Simulation summary

[vdW-DF3-opt2] Sn₄Ni₃Pt₂(11-20) slab (space group P3m1), film 8.3 angstroms in thickness (remark: doubtful: it includes the strain energy of another functional's geometry): surface energy = 1.28 J/m2
[mBEEF] SnSc₃CN (space group P-3m1), S substituting for N, 1 of 6 replaced: density of states within about 0.4 eV of the Fermi level = 0.353 states/eV per atom
[r2SCAN-L] ScLaP (space group I4/mmm), Zr substituting for Sc, 25% Zr substitution: density of states within about 0.4 eV of the Fermi level = 1.164 states/eV per atom
[r2SCAN+rVV10] Al₅Co₂Ta(1 0 0) slab (space group I4/mmm), film 3.9 angstroms in thickness: density of states within about 0.2 eV of the Fermi level = 0.608 states/eV per atom, spin polarisation near the Fermi level = -21.42 %, largest spin moment on one atom = 1.339 μB